With r2SCAN, we obtain for Ta2Mo (No. 139) a γ (most stable face and termination) of 2.70 J/m^2 and a work function of the most stable termination of the lowest-energy surface of 4.84 eV. Calculations on Ca3Cu4Ge4 (Immm) with r²SCAN+rVV10 yield a γ (most stable face and termination) of 0.73 J/m^2 and a work function of the most stable termination of the lowest-energy surface of 2.62 eV. Calculations on ScPtSn (P-62c) with r2SCAN yield a γ (most stable face and termination) of 1.10 J/m^2 and a work function of the most stable termination of the lowest-energy surface of 4.18 eV. Calculations on Ba4Pd (P2/m) with r²SCAN+rVV10 yield a γ (most stable face and termination) of 0.33 J/m^2 and a work function of the most stable termination of the lowest-energy surface of 2.43 eV. Calculations on Fe7Co4Ga (P4/mmm) with r2SCAN yield a γ (most stable face and termination) of 1.50 J/m^2. With r²SCAN+rVV10, we obtain for Zr5CuBi3 (No. 193) a γ (most stable face and termination) of 1.12 J/m^2 and a work function of the most stable termination of the lowest-energy surface of 4.38 eV. With r2SCAN, we obtain for SrCuO2 (Cmcm) a γ (most stable face and termination) of 0.79 J/m^2. Calculations on Sc3OsC4 (No. 71) with r2SCAN yield a γ (most stable face and termination) of 1.93 J/m^2 and a work function of the most stable termination of the lowest-energy surface of 2.15 eV. Calculations on LaAl (Cmcm) with r2SCAN yield a γ (most stable face and termination) of 0.86 J/m^2 and a work function of the most stable termination of the lowest-energy surface of 2.89 eV. With r2SCAN, we obtain for Ca2Ga3 (No. 63) a γ (most stable face and termination) of 0.50 J/m^2 and a work function of the most stable termination of the lowest-energy surface of 2.79 eV. Calculations on MgCoNi (Amm2) with r2SCAN yield a γ (most stable face and termination) of 1.18 J/m^2 and a work function of the most stable termination of the lowest-energy surface of 3.98 eV. With PBEsol, we obtain for YFe2Si2 (No. 139) a γ (most stable face and termination) of 1.01 J/m^2 and a work function of the most stable termination of the lowest-energy surface of 2.88 eV. With r2SCAN, we obtain for Cu5Au4Al (No. 2) a γ (most stable face and termination) of 1.00 J/m^2 and a work function of the most stable termination of the lowest-energy surface of 5.09 eV. Calculations on Zr5GeSb3 (No. 193) with r²SCAN+rVV10 yield a γ (most stable face and termination) of 0.87 J/m^2 and a work function of the most stable termination of the lowest-energy surface of 4.27 eV. With r²SCAN+rVV10, we obtain for Th2OsI (No. 166) a γ (most stable face and termination) of 0.17 J/m^2 and a work function of the most stable termination of the lowest-energy surface of 4.64 eV. With r²SCAN+rVV10, we obtain for Pt2InTe3 (No. 164) a γ (most stable face and termination) of 0.34 J/m^2. With r2SCAN, we obtain for Fe4AlSi3 (No. 123) a γ (most stable face and termination) of 2.11 J/m^2 and a work function of the most stable termination of the lowest-energy surface of 4.70 eV. Calculations on MgZr2 (R-3m) with r2SCAN yield a γ (most stable face and termination) of 0.93 J/m^2 and a work function of the most stable termination of the lowest-energy surface of 3.99 eV. Calculations on Y2FeC2 (No. 12) with r²SCAN+rVV10 yield a γ (most stable face and termination) of 1.28 J/m^2 and a work function of the most stable termination of the lowest-energy surface of 2.78 eV. Calculations on Sc2Mn3Si (No. 194) with r2SCAN yield a γ (most stable face and termination) of 1.34 J/m^2. With r²SCAN+rVV10, we obtain for Zr5CuSb3 (No. 193) a γ (most stable face and termination) of 1.24 J/m^2 and a work function of the most stable termination of the lowest-energy surface of 4.31 eV. With r2SCAN, we obtain for Zr8C4N3 (No. 166) a γ (most stable face and termination) of 1.69 J/m^2 and a work function of the most stable termination of the lowest-energy surface of 3.22 eV. Calculations on Nb12GaAl3 (Pmmm) with r2SCAN yield a γ (most stable face and termination) of 2.02 J/m^2 and a work function of the most stable termination of the lowest-energy surface of 4.24 eV. With r2SCAN, we obtain for ScMg2Ni (I4/mmm) a γ (most stable face and termination) of 0.78 J/m^2 and a work function of the most stable termination of the lowest-energy surface of 3.33 eV. With r2SCAN, we obtain for Nb3Zn2N (No. 213) a γ (most stable face and termination) of 2.29 J/m^2. Calculations on LaMo2Si2C (No. 123) with r2SCAN yield a γ (most stable face and termination) of 0.65 J/m^2 and a work function of the most stable termination of the lowest-energy surface of 2.45 eV. Calculations on Co4Pd3 (R-3m) with r2SCAN yield a γ (most stable face and termination) of 1.14 J/m^2 and a work function of the most stable termination of the lowest-energy surface of 4.64 eV. With r²SCAN+rVV10, we obtain for Sr4PdCd3 (P4/mmm) a γ (most stable face and termination) of 0.65 J/m^2. With r2SCAN, we obtain for Sc4Ru3Ga (No. 166) a γ (most stable face and termination) of 1.35 J/m^2. Calculations on Ta2V3Si (P63/mmc) with r2SCAN yield a γ (most stable face and termination) of 2.40 J/m^2 and a work function of the most stable termination of the lowest-energy surface of 4.74 eV. Calculations on Pd2Cu5 (No. 15) with r²SCAN+rVV10 yield a γ (most stable face and termination) of 1.79 J/m^2 and a work function of the most stable termination of the lowest-energy surface of 4.93 eV. With r2SCAN, we obtain for Y4C (P-3m1) a γ (most stable face and termination) of 0.69 J/m^2 and a work function of the most stable termination of the lowest-energy surface of 3.54 eV.